Simulation summary

Formula & Symmetry & Case & Functional & Remark & Result \\
\hline
alpha-aluminum(III) oxide & R-3c & vacancy–gallium defect pair ($\mathrm{V_{Al}}$–$\mathrm{Ga_{Al}}$), at the global minimum of its migration energy profile & GGA-PBEsol & a rival form or path lies close; not checked against measurements & P$_{min}$ (q = -3, E$_{F}$ at VBM), lowest principal value of the elastic dipole tensor P$_{ij}$ (P > 0 for expansion) 2.5 eV; middle principal elastic dipole moment at charge -3, Fermi level at VBM (sign convention: positive expands the crystal) 20.8 eV; most positive principal value of the elastic dipole tensor for charge state -3, Fermi level pinned at the VBM (positive for an expansive defect) 20.8 eV \\
monoclinic BaTl$_{4}$ & C2/m & r2SCAN-optimized geometry with lattice parameters b < c < a & r²SCAN with spin–orbit coupling + Boltzmann transport with a constant mean free path & the same calculation in r2SCAN missed its lab check & low-field ordinary Hall constant at 295 K, averaged over field directions (positive if hole-like) -0.999 ×10⁻¹⁰ m³/C \\
rock salt zirconium(III) nitride & Fm-3m & hydrogen interstitial migration, path: the lowest for long-range travel & GGA-PBEsol & not checked against measurements & minimum eigenvalue of ΔP$_{ij}$ = P$_{ij}$(saddle) − ⟨P$_{ij}$(ground state)⟩, averaged over orientations, P being the elastic dipole tensor (positive for expansion) -2.7 eV; ΔP$_{2}$ (ΔP$_{1}$ ≤ ΔP$_{2}$ ≤ ΔP$_{3}$), principal values of the saddle-point elastic dipole minus the orientation-averaged ground-state dipole, positive = expansive 4.8 eV; max. principal value of the migration dipole tensor, transition state minus orientational average of the ground state (> 0 for expansion) 6.8 eV \\
amorphous TiO$_{2}$ surface with an OH density of 4.1 nm⁻² & - & HfCl4 adsorbed on a full inhibitor layer of ethanol (bound by EtOH + OH* → C2H5O* + H2O; 4.1 per nm²), supercell area 1.46 nm², p$_{gas}$ = 10 Pa & transition-state theory on ωB97M-V//r²SCAN+rVV10 & not checked against measurements; one patch of a glass that a learned potential made; with estimated vibrations & log10 of the equilibrium fractional coverage of the molecular (non-dissociated) precursor state at 250 °C, ignoring its reactions 0.0 \\